Within DFT-HSE06, ThVO4 in P2_1/c, monoclinic (remark: the magnetic order is undecided) is found to have a maximum local magnetic moment of 0.71 Bohr magnetons, a saturation magnetization of 0.15 T and a ferromagnetic stabilization energy relative to the lowest competing magnetic order of 0.0 meV per magnetic atom.

Within DFT-r2SCAN, CrAgAl2 in P4mm is found to have a maximum local magnetic moment of 3.18 Bohr magnetons, a saturation magnetization of 0.00 T, a magnitude of the spin polarisation P at the Fermi energy of 7 % and a ferromagnetic stabilization energy relative to the lowest competing magnetic order of -187 meV per magnetic atom.

HfTiMn3SiH3 in P6_3mc, hexagonal was studied in DFT-PBEsol, where its maximum local magnetic moment equals 1.19 Bohr magnetons, its saturation magnetization equals 0.00 T, its magnitude of the spin polarisation P at the Fermi energy equals 0.00 % and its ferromagnetic stabilization energy relative to the lowest competing magnetic order equals -5 meV per magnetic atom.

Within DFT-r2SCAN, Y2Si2B in Amm2 (remark: the magnetic order is undecided) is found to have a maximum local magnetic moment of 0.08 Bohr magnetons, a saturation magnetization of 0.03 T, a magnitude of the spin polarisation P at the Fermi energy of 26 % and a ferromagnetic stabilization energy relative to the lowest competing magnetic order of 4 meV per magnetic atom.

Within r²SCAN+U, FeInHf2O6 in P2_1/c, monoclinic is found to have a maximum local magnetic moment of 3.31 Bohr magnetons, a saturation magnetization of 0.00 T and a ferromagnetic stabilization energy relative to the lowest competing magnetic order of -25 meV per magnetic atom.

Within DFT-r2SCAN, LiVMo2N4 in Pnnm, orthorhombic is found to have a maximum local magnetic moment of 1.41 Bohr magnetons, a saturation magnetization of 0.00 T and a ferromagnetic stabilization energy relative to the lowest competing magnetic order of -16 meV per magnetic atom.

WFeSi in Pnma, orthorhombic was studied in DFT-r2SCAN, where its maximum local magnetic moment equals 2.08 Bohr magnetons, its saturation magnetization equals 0.00 T, its magnitude of the spin polarisation P at the Fermi energy equals 0.00 % and its ferromagnetic stabilization energy relative to the lowest competing magnetic order equals -45 meV per magnetic atom.

Within r²SCAN+U, MnCrNbO6 in P4_2nm, tetragonal is found to have a maximum local magnetic moment of 2.63 Bohr magnetons, a saturation magnetization of 0.00 T and a ferromagnetic stabilization energy relative to the lowest competing magnetic order of -4 meV per magnetic atom.

Within r²SCAN+U, Cu3O2 in I41/amd is found to have a maximum local magnetic moment of 0.59 Bohr magnetons, a saturation magnetization of 0.00 T and a ferromagnetic stabilization energy relative to the lowest competing magnetic order of -50 meV per magnetic atom.

Within DFT-r2SCAN, FePdP in Pnma, orthorhombic is found to have a maximum local magnetic moment of 1.52 Bohr magnetons, a saturation magnetization of 0.00 T, a magnitude of the spin polarisation P at the Fermi energy of 0.00 % and a ferromagnetic stabilization energy relative to the lowest competing magnetic order of -19 meV per magnetic atom.

CaFe2ScN3 in P21/m was studied in DFT-r2SCAN, where its maximum local magnetic moment equals 3.15 Bohr magnetons, its saturation magnetization equals 0.00 T and its ferromagnetic stabilization energy relative to the lowest competing magnetic order equals -243 meV per magnetic atom.

Within r²SCAN+rVV10, Fe3TaSe5 in Pc, monoclinic is found to have a maximum local magnetic moment of 3.01 Bohr magnetons, a saturation magnetization of 0.00 T and a ferromagnetic stabilization energy relative to the lowest competing magnetic order of -184 meV per magnetic atom.

Within r²SCAN+U+rVV10, Cu2PdO3 in Cccm, orthorhombic is found to have a maximum local magnetic moment of 0.63 Bohr magnetons, a saturation magnetization of 0.00 T and a ferromagnetic stabilization energy relative to the lowest competing magnetic order of -35 meV per magnetic atom.

ScMo2N3 in P6_3/mmc, hexagonal was studied in DFT-r2SCAN, where its maximum local magnetic moment equals 0.33 Bohr magnetons, its saturation magnetization equals 0.00 T, its magnitude of the spin polarisation P at the Fermi energy equals 0.00 % and its ferromagnetic stabilization energy relative to the lowest competing magnetic order equals -6 meV per magnetic atom.

inverse spinel CoFe2O4 in Imma, orthorhombic was studied in r²SCAN+U, where its maximum local magnetic moment equals 3.96 Bohr magnetons, its saturation magnetization equals 0.47 T and its ferromagnetic stabilization energy relative to the lowest competing magnetic order equals -206 meV per magnetic atom. Experimentally, CoFe2O4 (spinel, Fd-3m) has a saturation magnetisation of 0.53 T (saturation).

NiFeAl2S5 in Cm, monoclinic was studied in r²SCAN+rVV10 (remark: the magnetic order is undecided), where its maximum local magnetic moment equals 3.28 Bohr magnetons, its saturation magnetization equals 0.07 T and its magnitude of the spin polarisation P at the Fermi energy equals 13 %.

Within DFT-PBEsol, Sc3CrN in P-1, triclinic is found to have a maximum local magnetic moment of 2.48 Bohr magnetons, a saturation magnetization of 0.00 T, a magnitude of the spin polarisation P at the Fermi energy of 0.00 % and a ferromagnetic stabilization energy relative to the lowest competing magnetic order of -63 meV per magnetic atom.

Within r²SCAN+U, Ni3FeGaTcO8 in R3m, rhombohedral is found to have a maximum local magnetic moment of 3.67 Bohr magnetons, a saturation magnetization of 0.32 T and a ferromagnetic stabilization energy relative to the lowest competing magnetic order of -120.7 meV per magnetic atom.

VCr2Cu in Cmme was studied in DFT-r2SCAN, where its maximum local magnetic moment equals 2.46 Bohr magnetons, its saturation magnetization equals 0.00 T and its magnitude of the spin polarisation P at the Fermi energy equals 0.00 %.

Fe2AlSb in P4mm, tetragonal was studied in r²SCAN+rVV10 (remark: the magnetic order is undecided), where its maximum local magnetic moment equals 2.67 Bohr magnetons, its saturation magnetization equals 0.00 T, its magnitude of the spin polarisation P at the Fermi energy equals 0.00 % and its ferromagnetic stabilization energy relative to the lowest competing magnetic order equals -5 meV per magnetic atom.

Ir2VO7 in P-1, triclinic was studied in r²SCAN+rVV10, where its maximum local magnetic moment equals 0.31 Bohr magnetons, its saturation magnetization equals 0.00 T, its magnitude of the spin polarisation P at the Fermi energy equals 0.00 % and its ferromagnetic stabilization energy relative to the lowest competing magnetic order equals -19 meV per magnetic atom.

NaLaMn2O6 in Pmma, orthorhombic was studied in r²SCAN+U, where its maximum local magnetic moment equals 2.43 Bohr magnetons, its saturation magnetization equals 0.00 T and its ferromagnetic stabilization energy relative to the lowest competing magnetic order equals -49 meV per magnetic atom.

Within r²SCAN+rVV10, Cr2InAs3 in P-6m2 is found to have a maximum local magnetic moment of 3.03 Bohr magnetons, a saturation magnetization of 0.00 T, a magnitude of the spin polarisation P at the Fermi energy of 0.00 % and a ferromagnetic stabilization energy relative to the lowest competing magnetic order of -94 meV per magnetic atom.

MnPd4Ag in P4/mmm, tetragonal was studied in DFT-PBEsol, where its maximum local magnetic moment equals 3.80 Bohr magnetons, its saturation magnetization equals 0.00 T, its magnitude of the spin polarisation P at the Fermi energy equals 0.00 % and its ferromagnetic stabilization energy relative to the lowest competing magnetic order equals -40 meV per magnetic atom.

Ni2InGaO5 in P2_1/c, monoclinic was studied in r²SCAN+U, where its maximum local magnetic moment equals 1.68 Bohr magnetons, its saturation magnetization equals 0.00 T and its ferromagnetic stabilization energy relative to the lowest competing magnetic order equals -40 meV per magnetic atom.

MnFePd2 in Cmmm, orthorhombic was studied in DFT-r2SCAN, where its maximum local magnetic moment equals 4.08 Bohr magnetons, its saturation magnetization equals 0.00 T, its magnitude of the spin polarisation P at the Fermi energy equals 0.00 % and its ferromagnetic stabilization energy relative to the lowest competing magnetic order equals -23 meV per magnetic atom.

YMnTe3 in P2/m, monoclinic was studied in HSE06+D3 (remark: the magnetic order is undecided), where its maximum local magnetic moment equals 4.47 Bohr magnetons and its saturation magnetization equals 0.00 T.

Within r²SCAN+U, MnScTiO5 in P2_1, monoclinic is found to have a maximum local magnetic moment of 3.29 Bohr magnetons, a saturation magnetization of 0.00 T and a ferromagnetic stabilization energy relative to the lowest competing magnetic order of -3 meV per magnetic atom.

DyNiPtO4 in P-1, triclinic was studied in r²SCAN+U (remark: 4f moments left out), where its maximum local magnetic moment equals 1.67 Bohr magnetons, its saturation magnetization equals 0.25 T, its magnitude of the spin polarisation P at the Fermi energy equals 80 % and its ferromagnetic stabilization energy relative to the lowest competing magnetic order equals 5 meV per magnetic atom.

Co2IrSn in R-3m, rhombohedral was studied in DFT-r2SCAN (remark: the magnetic order is undecided), where its maximum local magnetic moment equals 2.10 Bohr magnetons, its saturation magnetization equals 0.74 T, its magnitude of the spin polarisation P at the Fermi energy equals 50 % and its ferromagnetic stabilization energy relative to the lowest competing magnetic order equals 0.0 meV per magnetic atom.

Within DFT-HSE06, KBiScOsO6 in R3, rhombohedral is found to have a maximum local magnetic moment of 1.36 Bohr magnetons, a saturation magnetization of 0.00 T and a ferromagnetic stabilization energy relative to the lowest competing magnetic order of -48 meV per magnetic atom.

CaCuNiTe3 in P3, trigonal was studied in DFT-r2SCAN (remark: the magnetic order is undecided), where its maximum local magnetic moment equals 0.71 Bohr magnetons, its saturation magnetization equals 0.01 T and its magnitude of the spin polarisation P at the Fermi energy equals 10 %.